Simulation summary

| Crystal | Symmetry | Case | Method | Energy of substitution [eV] |
|---|---|---|---|---|
| Hf2CSi | Imm2 | O substituting for C, 1 in 8 | PBEsol | -3.32 |
| PtSeTe | P3m1, no. 156 | rhodium atom occupying a platinum lattice site (RhPt), substitution level 1/9 | r2SCAN+D3(BJ) | -0.34 |